Calculations on In3 Pu1 (space group Pm-3m) with PBEsol+SOC (remark: not the ground state) yield a computed band gap of 0.0 eV.
Calculations on Cu3 Ir4 (space group I4/mmm) with OFR2 yield a computed band gap of 0.0 eV.
With GW (G₀W₀@r²SCAN), we obtain for B3 Ga2 N5 (space group Cm) (+1.5% biaxial strain in (010), no Poisson relaxation) a computed band gap of 4.1 eV.
With DFT-HSE06, we obtain for Ba6Zn2AgIn3 (space group Immm) a computed band gap of 0.0 eV.